* HfMoGe (space group Pnma), +4.5% biaxial strain in the (100) plane, other dimensions held: DFT (r2SCAN) (remark: without LO-TO splitting) ω_max(Γ) 256 cm-1
* Sc2ZrAlC (space group P4/mmm): MS1 calculated energy band gap 0.0 eV
* Sc3HfZr2Ni6 (space group C2/m): SCAN+rVV10 (remark: doubtful: the cells may differ in a second way, such as a distortion that only some of them made, so their differences needn't come from the stated change) D(E) averaged from about 0.4 eV below to about 0.4 eV above EF 0.757 states/eV per atom
* Ta4CoSi (space group I422), +0.8% uniaxial strain along [110]: DFT (r2SCAN) (remark: without LO-TO splitting) ω_max(Γ) 431 cm-1
* Ag2CuAsO4 (space group P1): SevenNet-0 (machine-learned potential) bulk modulus K 61 GPa
* Sn3O2I2 (space group C2/m): rVV10 calculated minimum direct energy gap 1.013 eV
* Ag2CuAl3 (space group P-3m1), on the lattice of Pd2CuAl3: DFT-PBEsol product of resistivity and electron mean free path along the c direction 10.87 10⁻¹⁶ Ω m²
* RuPtCuAl3 (space group I4/mmm): DFT-PBEsol E_form -0.7 eV atom⁻¹